Crystal	Space group	Method	Volume [Å^3/atom]
CeSbOSe2	P21/m	DFT (r2SCAN)	24